Calculated properties

Within HSE06, the BaZnSe2 (001) surface (Pnma, No. 62) (thickness t = 7.6 Å) is found to have a computed band gap of 2.63 eV.

the FeIr2Pd (11-20) surface (R-3m, No. 166) (thickness t = 6.7 Å) was studied in HSE06, where its computed band gap equals 0.00 eV.

U2SbN2 (I4/mmm) was studied in HSEsol, where its computed band gap equals 0.00 eV.

Within HSE06, Ta2Nb2CN3 (P-3m1, No. 164) is found to have a computed band gap of 0.00 eV.

Within r2SCAN, Ag2SiTe3 (P21/c, No. 14) is found to have a computed band gap of 0.90 eV.

Within TM, a (10-10)-cut slab of MgLaPd2Ge2 (film thickness ~8 Å, plane indexed on the ordered lattice, Pt replacing the outermost Pd atoms) is found to have a computed band gap of 0.00 eV.

Within HSE06, the HoOH (110) surface (F-43m, No. 216) (thickness t = 9.2 Å) is found to have a computed band gap of 4.20 eV.

A (100)-cut slab of CaCu9Cd2 (around 8 angstroms thick, outermost cadmium swapped out for mercury) was studied in HSE06, where its computed band gap equals 0.00 eV.

Within MS0, NaLi2LaP2 (P-3m1, No. 164) is found to have a computed band gap of 1.13 eV.

The (100) surface of Hf3Si2 (P4/mbm) (17.4 Å film) was studied in HSE06, where its computed band gap equals 0.00 eV.

A (11-20)-cut slab of YbZnSn (around 9 angstroms thick, outermost tin swapped out for indium) was studied in HSE06, where its computed band gap equals 0.00 eV.

The (100) surface of HfAu4Ga (Cmmm) (7.3 Å film) was studied in HSE12s, where its computed band gap equals 0.00 eV.

the InGaPSb (010) surface (Cm, No. 8) (thickness t = 10.6 Å) was studied in MS-B86bl, where its computed band gap equals 0.91 eV.

Within HSE06, the PtPdNi2 (11-20) surface (R-3m, No. 166) (thickness t = 5.3 Å) is found to have a computed band gap of 0.00 eV.

Within HSE06, Al3Ga3PAs5 (R3, No. 146) is found to have a computed band gap of 1.74 eV.

Within r2SCAN+SOC, the Sc6Sn2Si (10-10) surface (P-62m, No. 189) (thickness t = 6.6 Å) is found to have a computed band gap of 0.00 eV.